First-principles data

Compound	Case	Functional	Remark	Thermochemical threshold Eth(0 K) [eV]
the gas-phase dissociative electron attachment e⁻ + ICN → CN⁻ + I	parent molecule: cyanogen iodide	PBE0-D3(BJ)//ωB97X-D3(BJ)	not checked against measurements	-0.40
gas-phase dissociative electron attachment e⁻ + TaEtCl4 → TaCl4⁻ + C2H5	-	B2GP-PLYP-D3(BJ)//ωB97X-D3(BJ)	not checked against measurements; a ground state's spin is unsure	0.58
gas-phase electron-impact dissociative ionization Al(O2CH) + e⁻ → Al⁺ + O2CH + 2e⁻	-	r2SCAN-D4//ωB97X-D3(BJ)	not checked against measurements	11.19
IrO(OH)⁺ formation from gas-phase IrO2(OH) (e⁻ + IrO2(OH) → IrO(OH)⁺ + O + 2e⁻)	-	B2GP-PLYP-D3(BJ)//ωB97X-D3(BJ)	not checked against measurements	14.43
the gas-phase ion-pair formation e⁻ + MoCpCl(CO)3 → MoCl(CO)3⁻ + Cp⁺ + e⁻	-	ωB97M-V//ωB97X-D3(BJ)	not checked against measurements; far from the other functionals	8.55
RhF2 + F⁺ + 2e⁻ channel in the electron ionization of gas-phase RhF3	-	B2GP-PLYP-D3(BJ)//ωB97X-D3(BJ)	not checked against measurements	19.83
the gas-phase ion-pair formation e⁻ + InMe(CF3) → InMe⁺ + CF3⁻ + e⁻	-	ωB97M-V//ωB97X-D3(BJ)	not checked against measurements	6.83
the gas-phase dissociative electron attachment e⁻ + CoCl2(C2H4) → CoCl(C2H4) + Cl⁻	-	CCSD(T)//ωB97X-D3(BJ)	not checked against measurements	-0.56
gas-phase dissociative ionization e⁻ + BMe2(NH3) → BMe2⁺ + NH3 + 2 e⁻	-	PBE0-D3(BJ)//ωB97X-D3(BJ)	not checked against measurements	6.97
gas-phase dissociative electron attachment e⁻ + SiCpMe → SiMe + Cp⁻	-	ωB97M-V//ωB97X-D3(BJ)	not checked against measurements	1.28
the gas-phase dissociative ionization e⁻ + cyclohexanone → C6H9O⁺ (SMILES O=C1[CH]CCCC1) (rearranged) + H + 2 e⁻	-	B2GP-PLYP-D3(BJ)//ωB97X-D3(BJ)	this method's mean absolute error is over its lab check's limit	11.24
gas-phase dissociative electron attachment e⁻ + AlH2(OSiMe3) → AlH(OSiMe3) + H⁻	-	B2GP-PLYP-D3(BJ)//ωB97X-D3(BJ)	not checked against measurements	2.99